DFT results

PtCuAl$_2$ (I4/mmm, tetragonal)
functional: PBEsol
Debye temperature from elastic constants: 273.2 K